First-principles data

DFT-r2SCAN run on HfNb3PtIn (space group P1) finished: crystal density = 11.55 g/cm³, average nearest-neighbor distance = 2.832 angstrom, lattice parameter a = 5.714 angstrom, b-axis length = 5.715 angstrom, unit-cell edge length c = 7.130 angstrom, mean distance d_avg of the 14 nearest atoms from the Pt site = 3.082 angstrom
DFT-r2SCAN run on ZrPt₂Ge₃ (space group Pm, no. 6) finished: volume per atom = 19.2 Å³/atom
DFT-r2SCAN run on Ga₂AlN₃ (space group I4̄m2, no. 119), at 7.5 GPa finished: ΔV/V = -3.395 %
DFT-r2SCAN run on AgSn2 (space group P63/mmc), on the lattice of AgIn2 finished: electronic density of states near the Fermi level (within about 0.2 eV) = 0.379 states/eV per atom, Drude plasma energy ħω_p averaged over directions = 8.023 eV, in-plane Drude plasma frequency = 8.336 eV, ω_p ∥ c = 7.357 eV, direction-averaged ρλ = 9.529 10⁻¹⁶ Ω m², resistivity–mean free path product in the basal plane = 8.872 10⁻¹⁶ Ω m²